(NH<sub>4</sub>)<sub>3</sub>KCu<sub>2</sub>Cl<sub>8</sub>·4H<sub>2</sub>O (P-4, tetragonal); r2SCAN+U+rVV10; Curie temperature 2.0 K; mean-field ordering temperature 2.6 K; Curie-Weiss temperature θ<sub>CW</sub> 2.6 K; spin wave (SW) bandwidth W<sub>SW</sub> 2.4 meV; spin-wave stiffness constant D 10 meV Å²; exchange stiffness constant 0.02 pJ/m
rhombohedral Zn$_{4}$KSb$_{3}$O$_{12}$ (No. 146); r2SCAN + SOC; energy separation of the spin-split valence bands 7 meV; SOC-induced conduction-band spin splitting 0.00 meV